Simulation summary

Formula; Space group; System; Functional; Remark; Result
MnFe2Pt2Ni; P4/mmm; (110) surface, 3.8 Å film; SevenNet-0 (machine-learned potential); not the ground state; surface energy 1.14 J/m²
cubic SiN2 (001) surface; Pa-3; 11.1 Å thin film; TASK; -; electron affinity (EA) 1.03 eV
rhombohedral Ca3TaNb3N8; R-3m; neutral Ta antisite on the Nb site (TaNb), 30-atom simulation cell; r2SCAN; -; "avg. 1NN radial relaxation around the defect (+ outward, − inward) -0.017 angstrom; greatest distance moved by any host atom 0.024 angstrom"
monoclinic ordered Cu2Sn0.5Si0.5Te3; Cm; -; HSE06; -; theoretical band gap E_g 0.00 eV